Simulation summary

| formula | symmetry | theory | bulk modulus [GPa] |
|---|---|---|---|
| CaZnGa2Al | I-4m2 | r²SCAN | 68 |